Ni₅Au in P4/mmm; BLYP; magnetic moment 0.48 μ_B/atom
SrCaCu₂Ga₂ in P3̄m1; r²SCAN; formation energy -0.31 eV per atom
ScCuSi in P63/mmc, -1.6% biaxial strain in the (0001) plane; DFT-LDA; volume 14.8 A^3/atom
Heusler TiCo₂Ge, (110) plane strained biaxially by +2%, remaining dimensions unchanged; PET-OMat-S (machine-learned potential) (remark: without LO-TO splitting); maximum zone-center phonon frequency (no LO-TO splitting) 236 cm-1